DFT results

AM05 run on AgPd2Zr (space group No. 139) finished: ΔH_f = -0.6 eV per atom
PBEsol run on ordered Cd0.5Zn0.5Se0.75Te0.25 (space group No. 160) finished: ΔH_f = -0.5 eV per atom
SCAN run on KAu (space group Cmcm) (remark: doubtful: it includes the strain energy of another functional's geometry) finished: ΔH_f = -0.4 eV per atom
r2SCAN+SOC run on AuCdLaSb2 (space group No. 156) finished: ΔH_f = -0.7 eV per atom
TPSS run on Sr2IrNiO6 (space group Fm-3m) (remark: doubtful: it includes the strain energy of another functional's geometry) finished: ΔH_f = -1.6 eV per atom
MACE-MPA-0 (machine-learned potential) run on KNaSe (space group No. 166) finished: ΔH_f = -0.7 eV per atom
optB88-vdW run on SiTaTi (space group No. 129) finished: ΔH_f = -0.5 eV per atom
r2SCAN run on Si3Al5 (space group Cmmm) finished: ΔH_f = 0.2 eV per atom
PBEsol run on Cu2InMg4 (space group No. 166) finished: ΔH_f = 0.0 eV per atom
vdW-DF3-opt2 run on BSe (space group No. 166) (remark: doubtful: it includes the strain energy of another functional's geometry) finished: ΔH_f = -0.2 eV per atom
PET-MAD-S 1.6 (machine-learned potential) run on Hf2S2Se4Zr (space group No. 8) finished: ΔH_f = -1.6 eV per atom
SCAN+rVV10 run on BaLaN4 (space group No. 5) (remark: doubtful: it includes the strain energy of another functional's geometry) finished: ΔH_f = -0.9 eV per atom
HSE06 run on CdMg2O3 (space group No. 129) (remark: doubtful: it includes the strain energy of another functional's geometry) finished: ΔH_f = -2.2 eV per atom
LDA run on Rh2RuTa (space group No. 123) finished: ΔH_f = -0.5 eV per atom
WC run on AuIn2Ni2 (space group No. 156) finished: ΔH_f = -0.2 eV per atom
r2SCAN run on CoIrSi2 (space group No. 4) finished: ΔH_f = -0.5 eV per atom
r2SCAN run on ScZn2Zr (space group No. 123) finished: ΔH_f = -0.4 eV per atom
HSE06 run on Hf2N4RuZr (space group No. 187) finished: ΔH_f = -1.0 eV per atom
r2SCAN run on BaLa2Se3 (space group No. 164) finished: ΔH_f = -2.3 eV per atom
SevenNet-l3i5 (machine-learned potential) run on MgLaPt2Al2 (space group P-3m1) finished: ΔH_f = -1.0 eV per atom
PBEsol run on GaAlB2As3P (space group Pm) finished: ΔH_f = -0.1 eV per atom
r2SCAN+rVV10 run on TaSiC2 (space group P63mc) (remark: doubtful: it includes the strain energy of another functional's geometry) finished: ΔH_f = 0.0 eV per atom
SCAN run on Ru3Ti4W (space group No. 139) finished: ΔH_f = -0.7 eV per atom
r2SCAN+rVV10+SOC run on AlTa (space group No. 11) finished: ΔH_f = -0.3 eV per atom [expt.: AlTa (phase not stated): formation enthalpy = -19.2 kcal/mol (298 K)]
r2SCAN run on Ga2Pt3Zn (space group No. 123) finished: ΔH_f = -0.6 eV per atom
PET-OMat-S (machine-learned potential) run on AlMoRh (space group No. 107) finished: ΔH_f = -0.5 eV per atom
MS-PBEl run on Rh2SiZn (space group No. 123) finished: ΔH_f = -0.7 eV per atom
N12 run on NSc2VZn (space group No. 123) finished: ΔH_f = -0.7 eV per atom
r2SCAN+D4 run on ordered BeCd0.5Zn1.5Te3 (space group No. 156) (remark: doubtful: it includes the strain energy of another functional's geometry) finished: ΔH_f = -0.5 eV per atom
PET-OMAD-S (machine-learned potential) run on SSc2Te2 (space group No. 15) finished: ΔH_f = -1.4 eV per atom
OFR2 run on Lu3MgN (space group No. 221) finished: ΔH_f = -0.8 eV per atom
SevenNet-l3i5 (machine-learned potential) run on Y2PtO2 (space group I4/mmm) finished: ΔH_f = -2.5 eV per atom